solid Ti(C4H9Se)2(C5H5)2 (C4H9Se has SMILES CC(C)(C)[Se-]), C2/c molecular crystal, primitive cell of 2 formula units, disorder represented by an ordered model / r2SCAN-D4//rev-vdW-DF2 (remark: the same calculation in rev-vdW-DF2 missed its lab check on differences between like compounds) / sublimation energy excluding zero-point and thermal contributions 109.1 kJ mol⁻¹ / sublimation enthalpy ΔH_sub at 298 K 107.2 kJ mol⁻¹ / D4 dispersion contribution to the static sublimation energy 78.3 kJ mol⁻¹
gaseous Si(SiH3)(OMe)3 / PBE0-D3(BJ) / Si-Si distance (centre to ligand) 2.338 Å / R(Si-O), central atom-ligand 1.632 Å / partial charge on the central Si from IAO population analysis 1.45 e
fluorine incorporated in place of oxygen in an amorphous oxide of In, Ga and Zn in the atomic ratio 4:1:1, relative to half a molecule each of F₂ and O₂, electron chemical potential at the CBM, O site originally bonded to In at 2.07, 2.10 and 2.23 Å / DD-PBE0 (remark: a learned potential made the glass; not checked against measurements; one site in one model) / defect formation energy, q = +1 -1.43 eV
wurtzite AlN alloyed with La at 16.7% of the cation sites, (0001) film, +2% biaxial strain, Al₄₀La₈N₄₈ SQS cell, homogeneous polarization switching via the h-BN-like structure / r2SCAN+rVV10 / V‡ per cation site 23.10 Å³ / ratio of lattice constants c/a at the transition state 1.471 / calculated band-gap energy (at the transition state) 2.44 eV
reaction 2 Co(iPr-amd)2(g) + 9 Al(N(CH3)2)3(g) → Co2Al9(s) + 17 CH3CHCH2(g) + 35 HCN(g) + 93/2 H2(g), iPr-amd: N,N'-diisopropylacetamidinate / ωB97M(2) with measured sublimation enthalpies and rev-vdW-DF2's formation energy of the solid (remark: the same calculation in ωB97M-V missed its lab check) / enthalpy change of the reaction at 298 K 67.28 eV
substitutional Ti on the W site in amorphous W₄N, mean across local environments, one per site / r2SCAN (remark: not checked against measurements; a learned potential made the glass; sites were chosen for an easy hop of the host's atom) / impurity–vacancy binding energy with a neighboring V_W (positive values mean attraction) 0.18 eV
Cl-doped Σ3 (111)[11̄0] symmetric tilt grain boundary of fcc Rh, solute coverage of one atom per 0.75 nm² / PBEsol (remark: only its sign in r2SCAN was checked against measurements) / Rice-Wang change in cleavage work per impurity atom (negative when embrittling), impurity at its minimum-energy site on either cleaved surface -4.79 eV
wurtzite ZnO alloyed with Ca at 8.33% of the cation sites, (0001) film, in-plane biaxial strain +2%, a single quasi-random Zn₄₄Ca₄O₄₈ configuration / HSE06 on r2SCAN+rVV10 geometries (remark: this method missed its lab check) / calculated band-gap energy (counting any defect levels) 2.79 eV